Calculated properties

Nb2CN in Cmc21, S substituting for N, 1 in 8 by r²SCAN → density of electronic states g(E) within roughly 0.4 eV on either side of the Fermi level 0.480 states/eV per atom
RhPt₃Sb₈ in R3̄ by r²SCAN (remark: doubtful) → density of electronic states g(E) within roughly 0.4 eV on either side of the Fermi level 0.370 states/eV per atom
Hf₂ZrNbN₄ in P4/mmm by r²SCAN → density of electronic states g(E) within roughly 0.4 eV on either side of the Fermi level 0.381 states/eV per atom
Co₇P₄ in P6̄m2, neutral H at an interstitial site, 33-atom supercell by GGA-PBEsol → density of electronic states g(E) within roughly 0.4 eV on either side of the Fermi level 0.961 states/eV per atom, spin polarization P close to the Fermi level -16.24 %, total spin moment ms of the cell 0.582 Bohr magnetons, maximum local spin moment 0.459 Bohr magnetons
YPdAl₅ in P4/mmm, neutral antisite Pd on the Al sublattice (12-fold site), 28-atom supercell by mBEEF → density of electronic states g(E) within roughly 0.4 eV on either side of the Fermi level 0.263 states/eV per atom
Ti₅CuSb₃ in P6₃/mcm, substitutional Pb impurity at the Sb site, substituted fraction x = 1/12 by r2SCAN+SOC → density of electronic states g(E) within roughly 0.4 eV on either side of the Fermi level 0.700 states/eV per atom
Ag₄BiSb in F4̄3m, neutral antisite Ag on the Sb sublattice, 48-atom supercell by HSE → density of electronic states g(E) within roughly 0.4 eV on either side of the Fermi level 0.352 states/eV per atom
β-niobium hemicarbide, substitutional B impurity at the C site (site 2 of 2), substituted fraction x = 1/9 by HSE → density of electronic states g(E) within roughly 0.4 eV on either side of the Fermi level 0.380 states/eV per atom
VWPt₆ in P6̄m2, neutral antisite vanadium on the Pt sublattice (site 1 of 2), 24-atom supercell by HSE → density of electronic states g(E) within roughly 0.4 eV on either side of the Fermi level 0.472 states/eV per atom
AuAg₂In in P3̄m1 by r2SCAN-L (remark: doubtful) → density of electronic states g(E) within roughly 0.4 eV on either side of the Fermi level 0.275 states/eV per atom
YHf₂N₃ in Immm by r2SCAN+rVV10+SOC → density of electronic states g(E) within roughly 0.4 eV on either side of the Fermi level 0.241 states/eV per atom
Ti₄Rh₃ in R3̄ by TM → density of electronic states g(E) within roughly 0.4 eV on either side of the Fermi level 1.067 states/eV per atom